## Pd-Zn-Bi compound Pd9ZnBi2 in P4/mmm
DFT-r2SCAN results
unscreened plasma frequency: 2.02 eV
rms Fermi velocity ⟨v_F²⟩^(1/2): 2.94 ×10⁵ m/s
ρλ: 43.1 ×10⁻¹⁶ Ω m²
ωp,min: 1.98 eV
maximum plasma frequency: 2.09 eV
resistivity × MFP along the best axis: 40.3 ×10⁻¹⁶ Ω m²